r2SCAN predicts that a bismuth-for-tin substitution (Bi_Sn) (site 2 of 2) in tetragonal SnSi3 [P-4m2] (substituted fraction x = 1/6) has a lattice constant a of 4.041 Å, a lattice constant c of 17.36 Å, a mean distance from the doped site to its 4 nearest neighbours of 2.694 Å and a change in volume per atom of 0.780 %.